Computed values

Compound & Symmetry & System & Method & Result \\
\hline
Ge4Se9 & Pca21 & tantalum-on-selenium substitution (TaSe) & the study of a defect (r2SCAN+rVV10, against HSE06's band edges) & defect formation energy E_f (EF at midgap, most favorable chemical potentials) 4.85 eV \\
orthorhombic TiY2O5 & - & zinc interstitial (Zn_{i}) & the study of a defect (r2SCAN, against HSE06's band edges) & defect formation energy E_f (EF at midgap, most favorable chemical potentials) 1.04 eV; energy to form the interstitial from its elemental reservoir at a mid-gap Fermi level 1.04 eV \\
In2TeSe4 & I4/m & ruthenium-on-tellurium substitution (RuTe) & the study of a defect (r2SCAN+rVV10, against HSE06's band edges) & defect formation energy E_f (EF at midgap, most favorable chemical potentials) 2.96 eV \\
cubic AlP & - & copper-on-aluminum substitution (CuAl) & the study of a defect (r2SCAN, against HSE06's band edges, with one trapped carrier's self-interaction removed) & defect formation energy E_f (EF at midgap, most favorable chemical potentials) 1.62 eV \\
La2O4 & C2/m & zinc interstitial (Zn_{i}) & the study of a defect (r2SCAN, against HSE06's band edges) & defect formation energy E_f (EF at midgap, most favorable chemical potentials) 1.84 eV; energy to form the interstitial from its elemental reservoir at a mid-gap Fermi level -1.00 eV \\
InZnAsSe & R3m & platinum interstitial (Pt_{i}) & the study of a defect (r2SCAN+rVV10, against HSE06's band edges) & defect formation energy E_f (EF at midgap, most favorable chemical potentials) 2.58 eV; energy to form the interstitial from its elemental reservoir at a mid-gap Fermi level 1.52 eV \\
Cu2GeO3 & Cc & Al on Ge's site & the study of a defect (r2SCAN, against HSE06's band edges, with one trapped carrier's self-interaction removed) & defect formation energy E_f (EF at midgap, most favorable chemical potentials) -0.04 eV \\
In2HgCu2S5 & Cm & gold-on-mercury substitution (AuHg) & the study of a defect (r2SCAN, against HSE06's band edges) & defect formation energy E_f (EF at midgap, most favorable chemical potentials) 0.69 eV \\
Nb8Cu2O21 & C2/m & hydrogen interstitial (H_{i}) & the study of a defect (r2SCAN, against HSE06's band edges, with one trapped carrier's self-interaction removed) & defect formation energy E_f (EF at midgap, most favorable chemical potentials) 0.86 eV \\
monoclinic GaTe & - & sulfur interstitial (S_{i}) & the study of a defect (r2SCAN+rVV10, against HSE06's band edges) & defect formation energy E_f (EF at midgap, most favorable chemical potentials) 1.74 eV; energy to form the interstitial from its elemental reservoir at a mid-gap Fermi level 0.72 eV \\
Mg2CdSeS2 & Cmc21 & P on S's site & the study of a defect (r2SCAN+rVV10, against HSE06's band edges) & defect formation energy E_f (EF at midgap, most favorable chemical potentials) 1.50 eV \\
ordered In0.25Al0.75P & P-43m & chromium-on-indium substitution (CrIn) & the study of a defect (r2SCAN, against HSE06's band edges) & defect formation energy E_f (EF at midgap, most favorable chemical potentials) 1.60 eV \\
CdAg2SiSe3S & Cm & phosphorus-on-sulfur substitution (PS) & the study of a defect (r2SCAN+rVV10, against HSE06's band edges) & defect formation energy E_f (EF at midgap, most favorable chemical potentials) 0.71 eV \\
WMo3Se8 & P-6m2 & As on Se's site & the study of a defect (r2SCAN+rVV10, against HSE06's band edges) & defect formation energy E_f (EF at midgap, most favorable chemical potentials) 0.32 eV \\
SrTe3O8 & P42/m & arsenic-on-tellurium substitution (AsTe) & the study of a defect (r2SCAN, against HSE06's band edges) & defect formation energy E_f (EF at midgap, most favorable chemical potentials) 1.52 eV \\
diamond-cubic Ge & - & substitutional aluminum (AlGe) & the study of a defect (r2SCAN, against HSE06's band edges) & defect formation energy E_f (EF at midgap, most favorable chemical potentials) -0.05 eV \\